Simulation summary

monoclinic HfO2 in P21/c, Sc_Hf–N_O complex, charge -1, spin 1/2, on the O site with 4 Hf at a mean 2.20 Å, about C1 symmetry, nucleus: Hf with 6 O at 2.08 to 2.24 Å and 1 N at 2.19 Å, 2.19 Å from the atom with the most spin
functional: DD-PBE0 on HSE06 geometries
remark: this charge is never the stable one
Voronoi spin population of the atom: -0.007 electrons